First-principles data

DFT-PBE gives In<sub>2</sub>Sc<sub>2</sub>YN<sub>5</sub> [R-3m] (+1.6% biaxial strain in (0001), no Poisson relaxation) a directional harmonic mean hole mass ⟨1/m<sub>h</sub>*⟩⁻¹ of 0.426 m0.

PBE+D3(BJ) predicts that Al<sub>2</sub>SeS [R3m] has a directional harmonic mean hole mass ⟨1/m<sub>h</sub>*⟩⁻¹ of 0.510 m0.

DFT-PBE gives Bi<sub>2</sub>Ba<sub>2</sub>O<sub>2</sub>Se<sub>3</sub> [C2/m] (+1.5% axial strain along [010] at fixed cross-section) a directional harmonic mean hole mass ⟨1/m<sub>h</sub>*⟩⁻¹ of 0.433 m0.

PBE+SOC gives a nanosheet of MoWSe<sub>4</sub> (isotropic in-plane strain of +1%) a directional harmonic mean hole mass ⟨1/m<sub>h</sub>*⟩⁻¹ of 0.450 m0.

DFT-r2SCAN gives Zn<sub>2</sub>Na<sub>2</sub>O<sub>3</sub> [P2<sub>1</sub>/c] (under biaxial strain of -2.4% in the (100) plane) a directional harmonic mean hole mass ⟨1/m<sub>h</sub>*⟩⁻¹ of 0.798 m0.

DFT-PBE predicts that SeSnO4 [Cmmm] has a directional harmonic mean hole mass ⟨1/m<sub>h</sub>*⟩⁻¹ of 0.663 m0.

DFT-PBE gives Ta<sub>2</sub>LiKO<sub>6</sub> [R3m] a directional harmonic mean hole mass ⟨1/m<sub>h</sub>*⟩⁻¹ of 1.627 m0.

DFT-r2SCAN gives Sc<sub>2</sub>CaGe<sub>2</sub> [P4mm] a directional harmonic mean hole mass ⟨1/m<sub>h</sub>*⟩⁻¹ of 0.495 m0.

DFT-PBEsol predicts that cristobalite-type BPO4 [I-4] (remark: doubtful) has a directional harmonic mean hole mass ⟨1/m<sub>h</sub>*⟩⁻¹ of 3.679 m0.

RPBE+D3 gives Ga3AlAs4 [Amm2] (at 8 GPa) a directional harmonic mean hole mass ⟨1/m<sub>h</sub>*⟩⁻¹ of 0.168 m0.

DFT-PBE gives BiNa<sub>2</sub>SbO<sub>4</sub> [P1] a directional harmonic mean hole mass ⟨1/m<sub>h</sub>*⟩⁻¹ of 1.193 m0 and a relative energy vs. the C2 ordering with 100% heteroatomic pairs of 5.507 meV per atom.

PW91 predicts that InScY<sub>2</sub>N<sub>4</sub> [I-4m2] (under biaxial strain of +3% in the (001) plane) (remark: doubtful) has a directional harmonic mean hole mass ⟨1/m<sub>h</sub>*⟩⁻¹ of 0.348 m0.

DFT-r2SCAN gives orthorhombic tridymite (SiO<sub>2</sub>) [C222<sub>1</sub>] (-1% axial strain in the [100] direction) (remark: doubtful) a directional harmonic mean hole mass ⟨1/m<sub>h</sub>*⟩⁻¹ of 2.441 m0.

vdW-DF-C09 predicts that HfTiO4 [Pmn21] (at 4 GPa) has a directional harmonic mean hole mass ⟨1/m<sub>h</sub>*⟩⁻¹ of 1.913 m0.

RPBE gives La<sub>4</sub>O<sub>4</sub>SSe [P2/m] a directional harmonic mean hole mass ⟨1/m<sub>h</sub>*⟩⁻¹ of 1.320 m0.

DFT (LDA) gives CrNaSe<sub>2</sub> [R-3m] (-0.75% axial strain in the [1-100] direction) (remark: doubtful) a directional harmonic mean hole mass ⟨1/m<sub>h</sub>*⟩⁻¹ of 3.384 m0.